First-principles data

vdW-DF-cx run on Zr3V2Zn intermetallic (P4/mmm) (remark: not the ground state; doubtful) finished: average volume per atom = 17.7 Å3/atom
MACE-MPA-0 (machine-learned potential) run on Ir2MnGa intermetallic (P4/mmm) finished: ΔEf = -0.33 eV/atom